DFT results

compound  symmetry  system  functional  ionization potential [eV]
tetragonal SrTe3 (strontium telluride)  P-421m, No. 113  (100) surface plane, 11.6 Å slab  PBEsol+D3(BJ)  5.18
monoclinic MgBe2S3 (magnesium beryllium sulfide)  Cc, No. 9  (010) surface plane, 5.5 Å slab  PBEsol+D3(BJ)  5.86
orthorhombic BaMg2O3 (barium magnesium oxide)  Immm, No. 71  (100) surface plane, 5.3 Å slab  r²SCAN+D3(BJ)  4.23
orthorhombic PdRb2F3Cl  Amm2, No. 38  (110) surface plane, 7.1 Å slab  r2SCAN  5.07